Task: estimate the RPBE//r²SCAN+rVV10 result for the reaction MoOF4 → MoF4* + O* on bare cubic-phase TaN(100) with a distortion (1.54 nm² cell) (remark: r2SCAN+rVV10 missed its lab check on barriers; a lower path may exist; a structure isn't fully relaxed; its electronic state is in doubt; the ideal slab's distortion is peculiar to this cell).
Answer: activation barrier (from the adsorbed state) 1.28 eV and transition-state energy (relative to the separated reactants) -2.80 eV

Task: estimate the ωB97M-V//r²SCAN+rVV10 result for the reaction C2H6ClOSi* + H* → C2H7ClOSi at a full inhibitor layer of dichlorodimethylsilane (bound by SiMe2Cl2 + H* → SiC2H6Cl* + HCl; 3.3 per nm²) on amorphous HfO2 with 6.7×10¹⁴ OH/cm² (1.19 nm² cell) (remark: r2SCAN+rVV10 missed its lab check on layers' densities and losses; one patch of a glass that a learned potential made; the saddle may be that of another motion).
Answer: activation barrier 0.80 eV and largest barrier from a minimum on the path itself 0.89 eV

Q: What does RPBE//r²SCAN+rVV10 give for the reaction Ru(acac)2(CO)2 → C12H13O6Ru* + H* (by C-H scission, with the H going to the surface's N; Ru(acac)2(CO)2 = bis(acetylacetonato)dicarbonylruthenium) on clean TiN(100) (1.78 nm² cell) (remark: r2SCAN+rVV10 missed its lab check on barriers; the adsorbed molecule has a nearly broken bond)?
A: The activation barrier (from the adsorbed state) is 1.79 eV.

Q: What does optB88-vdW//r²SCAN+rVV10 give for the reaction MoCl5 → MoCl4* + Cl* on clean copper (100) surface (1.01 nm² cell) (remark: r2SCAN+rVV10 missed its lab check on barriers; the saddle may be that of another motion)?
A: The activation barrier (from the adsorbed state) is 0.23 eV and the transition-state energy (relative to the separated reactants) is -3.01 eV.

Q: What does HSE06-D3(BJ)//r²SCAN+rVV10 give for the reaction O-H* + MoCl5 → O-MoCl4* + HCl at a full inhibitor layer of (dimethylamino)trimethylsilane (bound by SiMe3(NMe2) + H* → SiC3H9* + C2H7N; 3.4 per nm²), less one molecule per cell, on Si(100)-(2×1):OH,H (one pair per dimer, OH confined to one side of the dimer row) (1.18 nm² cell) (remark: not checked against measurements; an electron may have moved between the precursor and the surface; its electronic state is in doubt)?
A: The activation barrier (from the adsorbed state) is 1.46 eV.

Task: estimate the rev-vdW-DF2//r²SCAN+rVV10 result for the reaction MoCl5 → MoCl5* (between the inhibitors) at a full inhibitor layer of pinacolborane (bound by HBpin → BC6H12O2* + ½ H2; 2.7 per nm²) on bare W(110) (1.48 nm² cell) (remark: not checked against measurements; the adsorbed precursor is ionized, so this holds only at about one per cell; the inhibitors move aside, over an unknown barrier; the top may be a constrained point on the way into the layer).
Answer: activation barrier (from the adsorbed state) 1.26 eV

Task: estimate the rev-vdW-DF2//r²SCAN+rVV10 result for the reaction Ru(PhEt)(Et-chd) → Ru(PhEt)* + Et-chd (with further changes of bonds; Ru(PhEt)(Et-chd) = (1-ethyl-1,4-cyclohexadiene)(ethylbenzene)ruthenium) on α-cristobalite SiO2(101) with 4.9 single silanols per nm² (1.63 nm² cell) (remark: r2SCAN+rVV10 missed its lab check on barriers; a lower path may exist; other bonds change too; the saddle covers only part of the step; the saddle may be that of another motion).
Answer: activation barrier (from the adsorbed state) 1.84 eV and transition-state energy (relative to the separated reactants) 1.00 eV

Task: estimate the rev-vdW-DF2//r²SCAN+rVV10 result for the reaction MoCl5 → MoCl4* + Cl* at a full inhibitor layer of FC6H4NH2 (bound by FC6H4NH2 + OH* → C6H5NF* + H2O; 3.6 per nm²) on amorphous Al2O3 with 7.2×10¹⁴ OH/cm² (1.11 nm² cell) (remark: not checked against measurements; an unconfirmed saddle; one patch of a glass that a learned potential made; the adsorbed precursor is ionized, so this holds only at about one per cell; the slab has a lower form).
Answer: activation barrier (from the adsorbed state) 1.28 eV

Task: estimate the optB88-vdW//r²SCAN+rVV10 result for the reaction [C4H6O2]H* + RuO4 → [C4H6O2]ORuO2(OH)* at a full inhibitor layer of butanoic acid (bound by nPrCOOH → C4H7O2* + ½ H2; 6.3 per nm²), less one molecule per cell, on clean ruthenium (0001) surface (1.57 nm² cell) (remark: not checked against measurements; an unconfirmed saddle; the adsorbed precursor is ionized, so this holds only at about one per cell).
Answer: activation barrier (from the adsorbed state) 1.55 eV

Q: What does optB88-vdW//r²SCAN+rVV10 give for the reaction Ru(EtCp)(dmpd) → Ru(EtCp)* + dmpd* (Ru(EtCp)(dmpd) = (2,4-dimethylpentadienyl)(ethylcyclopentadienyl)ruthenium) on clean platinum (111) surface (1.07 nm² cell) (remark: r2SCAN+rVV10 missed its lab check on barriers; a higher saddle may lie on the way; crowded by its periodic images; its electronic state is in doubt; the adsorbed molecule has a nearly broken bond; the saddle may be that of another motion)?
A: The activation barrier (from the adsorbed state) is 1.16 eV.

Q: What does r²SCAN+rVV10 give for the reaction N-H* + Mo(PhEt)2 → N-Mo(PhEt)(PhEt·H)* (Mo(PhEt)2 = bis(ethylbenzene)molybdenum) on amorphous Si3N4 with 4.3 × 10¹⁴ F/cm² and 4.3 × 10¹⁴ NH/cm² (1.16 nm² cell) (remark: this method missed its lab check on barriers; a lower path may exist; crowded by its periodic images; its edge-sharing tetrahedra may be unusually reactive; one patch of a glass that a learned potential made; the slab has a lower form)?
A: The activation barrier (from the adsorbed state) is 2.09 eV.

Task: estimate the r²SCAN+rVV10 result for the reaction Ru(chd)(CO)3 → Ru(chd)(CO)2* + CO* (Ru(chd)(CO)3 = tricarbonyl(1,3-cyclohexadiene)ruthenium) on OH-terminated disordered RuO2 layer on Ru(0001) at 3.8 OH/nm², modelling native ruthenium oxide (1.57 nm² cell) (remark: this method missed its lab check on barriers; a lower, reacted state exists; one patch of a glass that a learned potential made).
Answer: activation barrier (from the adsorbed state) 0.85 eV

Q: What does optB88-vdW//r²SCAN+rVV10 give for the reaction Ru(CO)3(dmbd·H)* + H2 → RuH(CO)3(dmbd·H)* + H* (with that H on an atom that held the fragment) on amorphous WO3 with 4.1 OH per nm² (a model of tungsten's native oxide), carrying the product of O-H* + Ru(dmbd)(CO)3 → O-Ru(CO)3(dmbd·H)* (1.46 nm² cell) (remark: not checked against measurements; an unconfirmed saddle; one patch of a glass that a learned potential made)?
A: The activation barrier (from the adsorbed state) is 1.18 eV and the transition-state energy (relative to the separated reactants) is 1.03 eV.

Task: estimate the r²SCAN+rVV10 result for the reaction Mo(MeCp)(CO)(NO)* + H2 → MoH(MeCp)(CO)(NO)* + H* (with that H on an atom that held the fragment, with further changes of bonds) on amorphous MoO3 with 4.1 OH per nm² (a model of molybdenum's native oxide), carrying the product of Mo(MeCp)(CO)2(NO) → Mo(MeCp)(CO)(NO)* + CO (1.46 nm² cell) (remark: not checked against measurements; a spin crossing wasn't calculated; one patch of a glass that a learned potential made; the precursor's own reaction is doubtful).
Answer: activation barrier (from the adsorbed state) 1.09 eV and transition-state energy (relative to the separated reactants) 0.99 eV

Task: estimate the r²SCAN+rVV10 result for the reaction Ge-H* + MoOCl4 → Ge-MoOCl3* + HCl on Si0.5Ge0.5(100), with OH on each dimer's Si and H on its Ge, on alternate sides of the row (1.22 nm² cell) (remark: this method missed its lab check on barriers; an electron probably moves on adsorption; one random arrangement of the alloy).
Answer: activation barrier (from the adsorbed state) 1.01 eV